Formula	Symmetry	Method	Intensity reflection coefficient at 450 nm [%]	Intensity reflection coefficient at 550 nm [%]	Intensity reflection coefficient at 633 nm [%]	Intensity reflection coefficient at 650 nm [%]
orthorhombic Sr2Ag3Sn	Pmc21	r²SCAN	55	60	57	57
orthorhombic V2NiRh3	Cmmm	r²SCAN	69	70	70	69
rhombohedral Y2MoRu3	R-3m	r²SCAN	62	63	61	61
hexagonal SrNi3In2	P6/mmm	r²SCAN	42	41	56	58
trigonal Ni2Cu	P-3m1	r²SCAN	61	67	69	69
monoclinic Ni8GaSi2	C2/m	r²SCAN	48	57	61	62
Co2Al	Cmcm	r²SCAN	46	50	54	55
orthorhombic ZrCu7Ga5	Imm2	r²SCAN	54	55	61	61
monoclinic KAgF5	C2/m	r²SCAN	33	39	40	40
tetragonal V2FeCo9	P4/mmm	r²SCAN	61	63	68	68
La2GaSb4	P-4m2	r2SCAN+rVV10	48	47	43	43
HoMg2Cu9	P63/mmc	r²SCAN	60	66	77	79